Computed values

Compound  Symmetry  Case  Functional  Volume per atom [Å^3/atom]
Pt3In5Al  P3m1  -1% uniaxial strain along [0001]  MACE-MPA-0 (machine-learned potential)  21.8